When a (100)-oriented surface of intermetallic BaPtIn3 (space group P4/nmm, No. 129) (7.2 Å thin film) is calculated with vdW-DF3-opt1, the near-Fermi-level density of states (DOS, window half-width ≈ 0.2 eV) is 0.718 states/eV per atom.